DFT results

amorphous InGaZnO4, O vacancy holding one H (charge 0; as H on metal; the missing O was bonded to 1 In, 1 Ga and 1 Zn; nearest metals In at 1.9 Å, Zn at 2.0 Å, Ga at 2.3 Å, In at 2.8 Å and In at 3.5 Å) by r2SCAN (remark: not checked against measurements; a learned potential made the glass; it may ionize in a larger cell; this form is never the stable one in HSE06) => rms width of the whole ESR spectrum from In, Ga and H hyperfine coupling 341.7 mT, square root of the second central moment of the full EPR spectrum due to In, Ga and H hyperfine interactions without the nucleus contributing most 71.8 mT, participation ratio (PR) of the spin density as a fraction of a roughly 170-atom cell 0.064
amorphous SiO2 with 4.1×10¹⁴ OH/cm², tricarbonyl(trimethylenemethane)ruthenium adsorbed on a full inhibitor layer of (dimethylamino)trimethylsilane (bound by SiMe3(NMe2) + H* → SiC3H9* + C2H7N; 2.8 per nm²), less one molecule per cell,, 1.45 nm² cell by transition-state theory on optB88-vdW//r2SCAN+rVV10 (remark: not checked against measurements; one patch of a glass that a learned potential made; the slab has a lower form; with estimated vibrations) => Arrhenius activation energy Ea,des for desorption of the intact molecule, T = 250 °C 0.73 eV, 150 °C rate constant for desorption as the intact molecule, as log10(k/s⁻¹) 8.8, 250 °C rate constant for desorption as the intact molecule, as log10(k/s⁻¹) 10.5, 350 °C rate constant for desorption as the intact molecule, as log10(k/s⁻¹) 11.6